According to PBEsol, Cd₃ZnSTe₃ (Amm2, no. 38) has a bulk modulus of 45 GPa. According to PET-OMAD-S (machine-learned potential), Ta2WB6 (R-3m) has a bulk modulus of 276 GPa. At the PBEsol level, NbNi₆Sn (P4/mmm, no. 123) shows a bulk modulus of 208 GPa. At the PET-OMat-S (machine-learned potential) level, BaLaNi₂As₂ (P3̄m1, no. 164) shows a bulk modulus of 74 GPa. At the PET-OMAD-S (machine-learned potential) level, platinum shows a bulk modulus of 264 GPa. In experiments on Pt (Fm-3m), the bulk modulus is 279 GPa. According to HSE06, YCuOTe (P4/nmm, no. 129) has a bulk modulus of 79 GPa. According to MACE-MPA-0 (machine-learned potential), Cd2BeZnS2Se2 (Pm) has a bulk modulus of 57 GPa. At the PBEsol level, MgCd3Se2Te2 (Cmm2) shows a bulk modulus of 44 GPa. At the MACE-MPA-0+D3(BJ) (machine-learned potential) level, Ca₃SeO₆ (R3̄, no. 148) shows a bulk modulus of 124 GPa. At the PET-MAD-S 1.6 (machine-learned potential) level, CaY₂SbN (P4/mmm, no. 123) shows a bulk modulus of 73 GPa. According to PET-OMAD-S (machine-learned potential), WNbGeSi₃ (Cm, no. 8) has a bulk modulus of 179 GPa. At the LDA level, TaRuAs (F4̄3m, no. 216) shows a bulk modulus of 220 GPa. At the SevenNet-0 (machine-learned potential) level, Ti₄CuGaC₂ (P6̄m2, no. 187) (remark: doubtful: the cell is unstable against strain in DFT) shows a bulk modulus of 131 GPa. At the r²SCAN level, Ti₂Pt₃ (I4/mmm, no. 139) shows a bulk modulus of 216 GPa. According to PET-OMAD-S+D3(BJ) (machine-learned potential), Sn₄GeS₄Se₆ (P3m1, no. 156) (remark: doubtful: it relaxed to a cell whose proportions differ from the given one's by over 8%) has a bulk modulus of 44 GPa. At the BEEF-vdW level, PdAlO₂ (R3̄m, no. 166) shows a bulk modulus of 177 GPa.